[DFT (LDA)] Al₂AsGa₂P₃ in Pm, no. 6, neutral phosphorus monovacancy (site 3 of 3), supercell of 32 atoms: calculated max. energy gap near E_F = 0.565 eV, calculated energy of the lowest unoccupied state relative to the highest occupied state = 0.000 eV
[optB88-vdW] CrCuO₄ in Cmcm, no. 63: magnetization M = 0.16 μ_B/atom